With r²SCAN+D3(BJ)-ATM, we obtain for In2Ga3N3As2 (Cm) an average volume per atom of 17 A^3/atom.
With r²SCAN+rVV10, we obtain for the V_Ba[0] defect (site 2 of 2) in Ba3CaIr2O9 (P-3m1) (supercell size: 30 atoms) (remark: doubtful) a density of states within about 0.4 eV of the Fermi energy of 0.312 states/eV per atom, a spin polarization ratio near the Fermi energy of -42.50 %, a net spin magnetisation per cell of 4.009 Bohr magnetons and a largest local magnetic moment (spin contribution) of 1.031 Bohr magnetons.
With DFT (r2SCAN), we obtain for Pb5S6Sn (P2/m) an average volume per atom of 26 A^3/atom.
With BEEF-vdW, we obtain for CuNi2PtTi8 (I4/mmm) a heat of formation of -0.3 eV/atom.
With r²SCAN+D3(BJ)-ATM, we obtain for the V_As[0] defect in As2In4NP (P-42m) (supercell size: 32 atoms) a density of states within about 0.4 eV of the Fermi energy of 0.201 states/eV per atom.
With rVV10, we obtain for a neutral vanadium antisite on the Te site (site 2 of 4) in TaTe8V3 (P-6m2) (supercell size: 36 atoms) a density of states within about 0.4 eV of the Fermi energy of 0.633 states/eV per atom, a spin polarization ratio near the Fermi energy of -7.79 %, a net spin magnetisation per cell of 10.46 Bohr magnetons and a largest local magnetic moment (spin contribution) of 2.074 Bohr magnetons.
Calculations on CaGa2GePd (100) (I4mm) (6.2 Å thick) with r²SCAN+SOC yield a density of states within about 0.2 eV of the Fermi energy of 0.467 states/eV per atom.
Calculations on Ag2AlPd3 (C2/m) with DFT (r2SCAN) yield a density of states within about 0.4 eV of the Fermi energy of 0.252 states/eV per atom.